Hf4TiMo in Amm2, No. 38, under 4 GPa by PBEsol+DMFT => largest persistent d-electron local moment in the paramagnet 0.273 Bohr magnetons, highest instantaneous on-site magnetic moment of the d electrons 1.695 Bohr magnetons, effective mass enhancement 1.094
Co3CuAl4 in Pmmm, No. 47 by r2SCAN meta-GGA => D(E) averaged from about 0.2 eV below to about 0.2 eV above EF 0.284 states/eV per atom, DOS spin polarization near EF 11.80 %, maximum site-projected spin moment 0.946 Bohr magnetons